Calculations on an In atom (with a share of the trapped electrons; neighbours O at 2.14, 2.22 and 2.39 Å; nearest metal Ga at 3.22 Å; 4.11 Å from the defect) at interstitial H (charge -1; as a hydroxyl; nearest metals Ga at 2.3 Å, Ga at 2.5 Å, In at 2.7 Å, In at 2.9 Å and Ga at 2.9 Å) in amorphous InGaZnO4 (cooled at 3 K/ps) with LAK on r2SCAN geometries (remark: such values missed their lab check, which had only other elements; a learned potential made the glass; it may ionize in a larger cell; metals trap two of the electrons, and in HSE06 such forms are almost never as stable as charge +1; includes a lasting rearrangement of the glass; the sign means little, as η is near 1) yield a ¹¹⁵In nuclear quadrupole coupling constant (C_Q) of 256 MHz and a η_Q of 0.98.

With r2SCAN meta-GGA, we obtain for an In atom (bonded to 5 O; 3.86 Å from the defect) at an O vacancy (charge +2; the missing O was bonded to 4 In; nearest metals In at 2.4 Å, In at 2.5 Å, In at 2.6 Å, In at 3.1 Å and In at 3.2 Å) in amorphous In-Ga oxide (In:Ga = 3:1) (remark: such values missed their lab check, which had only other elements; a learned potential made the glass; includes a lasting rearrangement of the glass) a ¹¹⁵In nuclear quadrupole coupling constant (C_Q) of 257 MHz and a η_Q of 0.23.

With LAK on r2SCAN geometries, we obtain for an In atom (bonded to 5 O; 3.90 Å from the defect) at interstitial H (charge +1; as a hydroxyl; nearest metals Zn at 2.5 Å, Zn at 2.6 Å, In at 2.7 Å, In at 2.8 Å and Ga at 2.9 Å) in amorphous In-Ga-Zn oxide (In:Ga:Zn = 1:1:2) (remark: such values missed their lab check, which had only other elements; a learned potential made the glass; includes a lasting rearrangement of the glass) a ¹¹⁵In nuclear quadrupole coupling constant (C_Q) of 241 MHz.

Calculations on an In atom (bonded to 5 O at 2.07 to 2.28 Å) (the higher in coupling of 2 such) in a-InGaZnO (In:Ga:Zn = 10:1:1) (sample 1, generated by quenching, no defect introduced) with r2SCAN meta-GGA (remark: such values missed their lab check, which had only other elements; a learned potential made the glass) yield a ¹¹⁵In nuclear quadrupole coupling constant (C_Q) of 227 MHz and a η_Q of 0.20.

Calculations on an In atom (bonded to 5 O at 2.05 to 2.45 Å) in amorphous In-Ga-Zn oxide (In:Ga:Zn = 3:1:2) (defect-free, quenched sample 7) with r2SCAN meta-GGA (remark: such values missed their lab check, which had only other elements; a learned potential made the glass) yield a ¹¹⁵In nuclear quadrupole coupling constant (C_Q) of -319 MHz and a η_Q of 0.75.

Calculations on an In atom (bonded to 5 O at 2.07 to 2.32 Å) (the higher in coupling of 2 such) in amorphous In2O3 (defect-free, quenched sample 2) with LAK on r2SCAN geometries (remark: such values missed their lab check, which had only other elements; a learned potential made the glass; the sign means little, as η is near 1) yield a ¹¹⁵In nuclear quadrupole coupling constant (C_Q) of 201 MHz.

Calculations on an In atom (bonded to 6 O; 3.14 Å from the defect) at interstitial H (charge -1; as H on metal; nearest metals Zn at 1.7 Å, Zn at 1.7 Å, Zn at 2.4 Å, Zn at 3.1 Å and In at 3.1 Å) in amorphous In-Ga-Zn oxide (In:Ga:Zn = 1:3:2) with r2SCAN meta-GGA (remark: such values missed their lab check, which had only other elements; a learned potential made the glass; usually not the lowest form at this charge) yield a ¹¹⁵In nuclear quadrupole coupling constant (C_Q) of -209 MHz and a η_Q of 0.56.

With HSE06 on r2SCAN geometries, we obtain for an In atom (bonded to 5 O; 3.22 Å from the defect) at an O vacancy holding two H (charge +2; as one H on metal and a hydroxyl; the missing O was bonded to 3 In and 1 Zn; nearest metals In at 2.1 Å, In at 2.1 Å, In at 2.6 Å, Zn at 2.7 Å and In at 3.6 Å) in a-InGaZnO (In:Ga:Zn = 5:1:3) (remark: such values missed their lab check, which had only other elements; a learned potential made the glass; includes a lasting rearrangement of the glass) a ¹¹⁵In nuclear quadrupole coupling constant (C_Q) of 361 MHz.

With r2SCAN meta-GGA, we obtain for an In atom (with a share of the trapped electrons; neighbours O at 2.06, 2.20, 2.25 and 2.38 Å; nearest metal In at 2.92 Å; 1.62 Å from the defect) at an O vacancy holding one H (charge -1; as H on metal; the missing O was bonded to 3 In and 1 Ga; nearest metals In at 1.6 Å, In at 1.7 Å, In at 2.5 Å, In at 3.3 Å and In at 3.4 Å) in a-InGaZnO (In:Ga:Zn = 4:1:1) (remark: such values missed their lab check, which had only other elements; a learned potential made the glass; it may ionize in a larger cell; metals trap two of the electrons, and in HSE06 such forms are almost never as stable as charge +1) a ¹¹⁵In nuclear quadrupole coupling constant (C_Q) of -265 MHz and a η_Q of 0.35.

Calculations on an In atom (bonded to 5 O at 2.05 to 2.22 Å) in a-InGaZnO (In:Ga:Zn = 4:2:3) (sample 3, generated by quenching, no defect introduced) with r2SCAN with semicore states (remark: such values missed their lab check, which had only other elements; a learned potential made the glass) yield a ¹¹⁵In nuclear quadrupole coupling constant (C_Q) of 239 MHz.

Calculations on an In atom (with a share of the trapped electrons; neighbours O at 2.11, 2.24, 2.27 and 2.31 Å; nearest metal In at 2.85 Å; 1.9 Å from the defect) at an O vacancy (charge 0; the missing O was bonded to 4 In; nearest metals In at 1.9 Å, In at 2.0 Å, In at 2.6 Å, In at 2.6 Å and In at 3.6 Å) in a-InGaZnO (In:Ga:Zn = 3:1:1) with HSE06 on r2SCAN geometries (remark: such values missed their lab check, which had only other elements; a learned potential made the glass) yield a ¹¹⁵In nuclear quadrupole coupling constant (C_Q) of 230 MHz and a η_Q of 0.70.

Calculations on an In atom (bonded to 6 O at 2.08 to 2.45 Å) in amorphous In-Ga-Zn oxide (In:Ga:Zn = 2:1:2) (defect-free, quenched sample 1) with HSE06 on r2SCAN geometries (remark: such values missed their lab check, which had only other elements; a learned potential made the glass) yield a ¹¹⁵In nuclear quadrupole coupling constant (C_Q) of 210 MHz.